DFT results

Q: What does r²SCAN+rVV10 give for wurtzite AlN with 66.7% Ga on the cation sublattice (zero pressure, single Ga<sub>32</sub>Al<sub>16</sub>N<sub>48</sub> SQS realization, lowest switching path found with all atoms free to move independently, 48 f.u.)?
A: The transition-state cell volume normalized per cation site is 22.51 Å³, the c/a ratio at the transition state is 1.640 and the computed band gap (at the transition state) is 2.88 eV.

Task: estimate the PBE0-D3(BJ) result for the gas-phase reaction Ru(acac)3 + NH3 → Ru(NH2)(acac)2 + Hacac (acac: acetylacetonato) (remark: not checked against measurements).
Answer: enthalpy change of the reaction at 298 K 121.2 kJ/mol and reaction entropy at a temperature of 298 K and a pressure of 1 bar 59 J/(mol K)

Q: What does rev-vdW-DF2 give for the reaction TiCl<sub>4</sub>(g) + 3 SiH<sub>3</sub>N(CH<sub>3</sub>)<sub>2</sub>(g) → TiSi(s) + 3 HN(CH<sub>3</sub>)<sub>2</sub>(g) + 2 SiCl<sub>2</sub>(g) + 3 H<sub>2</sub>(g) (remark: this method missed its lab check, putting depositions too far uphill)?
A: The electronic energy change of the reaction, ΔE is 3.46 eV, the ΔG<sub>rxn</sub> (200 °C, each gas at 1 bar) is 1.05 eV, the ΔG<sub>rxn</sub> (300 °C, each gas at 1 bar) is 0.55 eV and the ΔG<sub>rxn</sub> (400 °C, each gas at 1 bar) is 0.05 eV.

Task: estimate the optB88-vdW//rev-vdW-DF2 result for Cl atom transfer from adsorbed SiCl2CH3 to the Si-terminated NiSi2(111) surface, leaving SiClCH3* (remark: not checked against measurements).
Answer: reaction energy with each species adsorbed separately 0.19 eV

Q: What does r²SCAN with half a core hole give for an O atom (neighbours Ga at 1.88 Å (which has 4 O), Zn at 1.90 Å (4 O), Zn at 1.95 Å (4 O), Zn at 2.10 Å (4 O)) in amorphous 3:1:2 indium-gallium-zinc oxide (pristine, quenched model 4, 1 eV broadening, energies calibrated against the measured ZnO peak) (remark: not checked against measurements; a learned potential made the glass)?
A: The σ<sub>peak</sub> (O K-edge absorption, 1st of 2 peaks) is 1.51 Mb and the O K-edge XAS intensity at the top of peak 2 of 2 (as a cross section) is 0.48 Mb.

Q: What does ωB97M-V with measured sublimation enthalpies give for the reaction Mo(PF3)6(g) + 12 (CH3)3CNH2(g) → Mo(s) + 12 CH3C(CH2)CH3(g) + 6 N2(g) + 6 PH3(g) + 18 HF(g) (remark: this method missed its lab check)?
A: The reaction enthalpy at 298 K is 25.92 eV.

Task: estimate the r²SCAN+rVV10 result for indium-doped tetragonal HfO<sub>2</sub> (space group P42/nmc) with In on 12.5% of its cation sites and compensating vacancies on 3.12% of its O sites (stress-free, Hf<sub>28</sub>In<sub>4</sub>O<sub>62</sub> SQS supercell, one configuration) (remark: the tetragonal cell is distorted, and is tetragonal only on average).
Answer: mass density 10.125 g cm⁻³

Task: estimate the ωB97M(2)//PBE0-D3(BJ) result for the gas-phase reaction Sn(OEt)2 → SnH(OEt) + MeCHO (remark: not checked against measurements; the saddle lies below the separated products).
Answer: one-step activation enthalpy at 298 K 129.6 kJ/mol

Q: What does PW6B95-D3(BJ)//ωB97X-D3(BJ) give for the initial complex formed between WCl<sub>6</sub> and N<sub>2</sub>H<sub>4</sub> in the gas phase before protolytic cleavage to W(NH<sub>2</sub>NH)Cl<sub>5</sub> and HCl (spin singlet) (remark: not checked against measurements)?
A: The enthalpy at 298 K with respect to the infinitely separated reactants is -30.1 kJ/mol.

Q: What does HISS give for C<sub>O</sub> in m-hafnia (O site with Hf coordination number 3 and average bond distance 2.08 Å, supercell moment 0 μB for charge +4, 1 μB for charge +3, metastable atomic arrangement for charge +4) (remark: it has rearranged away from the named sites; the host also self-traps holes; such values missed their lab check)?
A: The full width at half maximum of the emission band at 0 K for hole capture at charge +3 is 0.58 eV.

Task: estimate the scalar-relativistic LDA result for an isolated pair of neutral O and Cl atoms (lowest electronic state found, relative to the separate atoms) (remark: not checked against measurements).
Answer: pair interaction energy at an interatomic distance of 0.35 Å 901.4 eV, pair interaction energy at an interatomic distance of 0.4 Å 645.5 eV, pair interaction energy at an interatomic distance of 0.45 Å 479.5 eV, pair interaction energy at an interatomic distance of 0.5 Å 367.2 eV, pair interaction energy at an interatomic distance of 0.6 Å 221.1 eV and pair interaction energy at an interatomic distance of 0.7 Å 123.5 eV

Q: What does optB88-vdW//rev-vdW-DF2 give for SiClI3 adsorbed on Si-terminated ZrSi2(021) (axes c < a < b) (remark: the same calculation in rev-vdW-DF2 missed its lab check on binding energies; some starts fell apart, so it may be short-lived)?
A: The ΔG of adsorption at 200 °C and a pressure of 10 Pa, harmonic adsorbate model is 0.33 eV, the ΔG of adsorption at 300 °C and a pressure of 10 Pa, harmonic adsorbate model is 0.58 eV and the ΔG of adsorption at 400 °C and a pressure of 10 Pa, harmonic adsorbate model is 0.83 eV.

Q: What does r²SCAN+rVV10 give for Yb-substituted polar orthorhombic Hf<sub>0.5</sub>Zr<sub>0.5</sub>O<sub>2</sub> with Yb on 12.5% of cation sites and 3.12% of the O sites vacant to compensate it (0 GPa, Hf<sub>14</sub>Zr<sub>14</sub>Yb<sub>4</sub>O<sub>62</sub> quasirandom supercell, single configuration, single domain, 1-axis on the long axis, 3-axis on the polarization vector as defined from cubic fluorite) (remark: not checked against measurements)?
A: The piezoelectric tensor component e<sub>31</sub> is 0.12 C m⁻², the piezoelectric tensor component e<sub>32</sub> is -1.12 C m⁻², the piezoelectric tensor component e<sub>15</sub> is 0.23 C m⁻² and the piezoelectric tensor component e<sub>24</sub> is 0.76 C m⁻².

Q: What does ωB97M-V//ωB97X-D3(BJ) give for the pre-reaction adduct for gas-phase formation of WCl<sub>4</sub>F and SiCl(OSiH<sub>3</sub>)<sub>3</sub> from WCl<sub>5</sub> and SiF(OSiH<sub>3</sub>)<sub>3</sub> (doublet; second reactant: a molecular model of a fluoride; surface modeled: silica) (remark: not checked against measurements; strong spin-orbit coupling is left out)?
A: The enthalpy at 298 K with respect to the infinitely separated reactants is -44.3 kJ/mol.

Q: What does ωB97M-V/C-PCM//B3LYP-D4 give for the aqueous oxidation of the Ge-H bond of GeH(GeH3)(OH)-H (a cluster model of germanium) by H2O2 (3 further explicit waters, etchant at 1 mol/L, one-step oxidation) (remark: this method missed its lab check; probably too high, as this functional overestimates saddles with a long O-O bond)?
A: The Gibbs free energy of activation relative to the separated reactants at 25 °C (Ge–O and H–O forming, Ge–H and O–O breaking, 4 H transferred) is 164.4 kJ/mol.

Task: estimate the r²SCAN+rVV10//rev-vdW-DF2 result for dissociation of adsorbed AlH(CH<sub>3</sub>)<sub>2</sub>F into Al(CH<sub>3</sub>)<sub>2</sub>F* and H* on Al-terminated Al<sub>3</sub>Ti(110) (remark: this method puts whole depositions too far uphill).
Answer: reaction energy with each species adsorbed separately -0.15 eV

Q: What does r²SCAN on r²SCAN+rVV10 geometries give for a C atom (in CH3; bonded to 3 H, and to Si of the surface) of reacted AlMe2(OiPr) (split into C4H10AlO (on Si) and CH3 (on Si)) on clean Si(100)-p(2×2) with buckled dimers (adsorbate coverage of 0.85 per nm²) (remark: other products may be lower)?
A: The ground-state Bader charge of C is -0.71 e, the Bader charge of C with the core hole (hole charge included) is -1.40 e and the ΔN<sub>Bader</sub> of the adsorbate (core-hole state minus ground state, overestimates charge transfer) is 0.25.

Task: estimate the r²SCAN+rVV10 result for an unsupported (111) nanosheet comprising 5 cationic layers of m-Hf<sub>0.5</sub>Zr<sub>0.5</sub>O<sub>2</sub> (P21/c) (Hf and Zr on alternating planes, each surface covered with 3 H<sub>2</sub>O per 49 Å² cell) (remark: not checked against measurements; sensitive to the arrangement of H).
Answer: mean M–(μ_3-O) bond distance on the face with the lower vacuum energy level 2.13 Å, mean net Bader charge of O with 3 nearest-neighbor cations at the face with the lower E<sub>vac</sub> -1.32 e, mean M–(μ_4-O) bond distance on the face with the lower vacuum energy level 2.18 Å, mean net Bader charge of O with 4 nearest-neighbor cations at the face with the lower E<sub>vac</sub> -1.36 e, mean bond distance of OH attached to 1 cation on the side with the lower vacuum level 2.11 Å and atoms-in-molecules (AIM) charge averaged over OH species bonded to 1 cation on the face with the lower-lying vacuum level -0.68 e

Q: What does r²SCAN+rVV10 give for atomic Cl adsorbed on bare W(110) (coverage 0.88 per nm²)?
A: The net charge of the adsorbed species by Bader partitioning is -0.63 e, the change in surface work function due to the adsorbate is -0.14 eV and the adsorbate spin magnetic moment from Hirshfeld partitioning (absolute value) is 0.00 Bohr magnetons.

Q: What does r²SCAN on r²SCAN+rVV10 geometries give for one He atom in hydrogenated amorphous silicon carbonitride (SiCN:H) with 39% H (modelled as Si36N22C28H54) (at one cell's bottleneck, in a ring of 12 Si, 5 C and 7 N atoms, centred 1.76 Å from the nearest atom of the undisturbed glass, closest contact He to H 1.93 Å) (remark: not checked against measurements; the glass is a bond-switching model)?
A: The activation energy of permeability (peak of the lowest-barrier path across the glass, gas-phase reference) is 0.46 eV and the diffusion barrier (highest point on the lowest-barrier path through the glass, relative to the lowest-energy site) is 0.46 eV.

Q: What does HSE06 on r²SCAN geometries give for an O atom (bonded to 2 In, 1 Ga and 1 Zn; 2.98 Å from the defect) at interstitial H (charge -1; as H on metal; nearest metals Zn at 1.6 Å, In at 1.8 Å, In at 3.0 Å, Ga at 3.2 Å and In at 3.2 Å) in amorphous 4:1:1 indium-gallium-zinc oxide (remark: such values missed their lab check; a learned potential made the glass; usually not the lowest form at this charge)?
A: The ¹⁷O quadrupole coupling constant (C_Q) is -2.16 MHz.

Task: estimate the r²SCAN on r²SCAN+rVV10 geometries result for the reaction Si-O + HF → Si-F + H-O of one molecule with one Si-O bond in compacted SiO<sub>2</sub> glass (for one representative 1.62 Å Si–O bond, attacked Si coordinated by 4 O, leaving O by 2 Si, Si–O–Si angle 139°) (remark: not checked against measurements; the glass is a bond-switching model).
Answer: ΔE(free molecule + empty glass → pre-reaction complex) 0.09 eV

Task: estimate the r²SCAN on HSE06 geometries result for V<sub>In</sub> in IGZO [#10] (Ga and Zn ordered in rows, charge 0, spin 1/2, on the In site with 6 O at a mean 2.19 Å, about C1 symmetry, nucleus: O with 1 O at 1.31 Å and 1 In at 2.41 Å, part of the defect and with the most spin) (remark: the state is in doubt; the sign means little, as η is near 1).
Answer: ¹⁷O quadrupole coupling constant -14.2 MHz

Task: estimate the r²SCAN-D4//ωB97X-D3(BJ) result for the gas-phase dissociative electron attachment e⁻ + SiMe2(OSiMe3) → SiMe2 + OSiMe3⁻ (remark: not checked against measurements).
Answer: thermodynamic threshold energy at 0 K 1.90 eV

Q: What does r²SCAN give for Sn<sub>C</sub> in 4H-silicon carbide [#186] (4H, hexagonal carbon site, neutral charge state)?
A: The Sn self-force constant along the softest principal axis is 27.4 eV/Å², the intermediate principal value of the onsite force-constant tensor Φ<sub>ii</sub> of the tin atom is 28.4 eV/Å² and the on-site force constant of Sn along the stiffest direction is 28.4 eV/Å².

Task: estimate the ωB97M-V/SMD//B3LYP-D4 result for the aqueous Al–O cleavage intermediate of Al(OH)F(H<sub>2</sub>O)-OAl(OH)<sub>2</sub>(H<sub>2</sub>O) (cluster model for Al<sub>2</sub>O<sub>3</sub>) with F⁻ as the attacking species (3 further explicit waters, etchant at 1 mol/L, a path on which the metal first binds the new group; at this point: with the bond whole and a new group other than water on the metal).
Answer: Wiberg index of the scissile Al–O bond to the leaving group 0.47, partial charge on the central Al from IAO population analysis 1.64 e and IAO partial charge of the leaving oxygen atom -0.93 e

Q: What does detailed balance with unit sticking on rev-vdW-DF2 give for CH<sub>2</sub>NH adsorbed on the Ni/Si termination of NiSi(111) (remark: this method missed its lab check on binding energies)?
A: The log10(k<sub>d</sub>/s⁻¹) for desorption at 200 °C is -7.0, the log10(k<sub>d</sub>/s⁻¹) for desorption at 300 °C is -2.6 and the log10(k<sub>d</sub>/s⁻¹) for desorption at 400 °C is 0.4.

Task: estimate the HSE06 (relaxed in HSE06) result for one added water molecule (whole or as two hydroxyls) in amorphous In-Ga oxide (In:Ga = 3:1) (at a site beside a void where it rests at charge 0 as two hydroxyls, with O bonded to In at 2.15 Å, In at 2.24 Å, In at 2.39 Å, and O bonded to In at 2.24 Å, In at 2.27 Å, Fermi level at the conduction band minimum, against water vapour) (remark: a learned potential made the glass; not checked against measurements, and a related check on crystals missed; without dispersion; one site in one model).
Answer: defect formation energy, q = 0 -0.58 eV

Q: What does r²SCAN+rVV10//rev-vdW-DF2 give for the reaction Al(hfac)(CH3)* → Al(CH3)* + hfac* on Al-terminated θ-CuAl2(001) (hfac: hexafluoroacetylacetonate) (remark: the same calculation in rev-vdW-DF2 missed its lab check; the saddle has no imaginary mode on a rigid slab; the barrier may be too low, as DFT didn't follow the whole path)?
A: The forward activation barrier from the adsorbed reactant is 1.52 eV.

Q: What does r²SCAN give for a Zn atom (bonded to 4 O; 3.31 Å from the defect) at an O vacancy (charge 0; the missing O was bonded to 1 In and 4 Zn; nearest metals Zn at 1.7 Å, Zn at 1.7 Å, In at 2.3 Å, Zn at 2.3 Å and Zn at 2.4 Å) in amorphous In-Zn-O with In:Zn = 1:5 (remark: such values missed their lab check; a learned potential made the glass; it may ionize in a larger cell)?
A: The nuclear quadrupole coupling constant C_Q of ⁶⁷Zn is 9.6 MHz and the electric field gradient asymmetry parameter is 0.76.

Task: estimate the HSE result for a TiN(001)/a-SiO<sub>2</sub>/TiN(001) stack with 1.7 additional O atoms per nm² (interface index 2) (remark: one small model of the interface; this method failed its lab check on electron barriers).
Answer: p-type Schottky barrier height (Fermi level to oxide VBM) 4.70 eV

Q: What does scalar-relativistic r²SCAN give for an isolated neutral Te–Ir atom pair (best candidate found for the electronic ground state)?
A: The ΔE from the lowest to the next-lowest electronic configuration found at R = 0.4 Å is 0.34 eV, the ΔE from the lowest to the next-lowest electronic configuration found at R = 0.5 Å is 0.75 eV, the ΔE from the lowest to the next-lowest electronic configuration found at R = 0.6 Å is 0.45 eV, the ΔE from the lowest to the next-lowest electronic configuration found at R = 0.7 Å is 0.75 eV, the ΔE from the lowest to the next-lowest electronic configuration found at R = 1.2 Å is 0.03 eV and the ΔE from the lowest to the next-lowest electronic configuration found at R = 1.3 Å is 0.89 eV.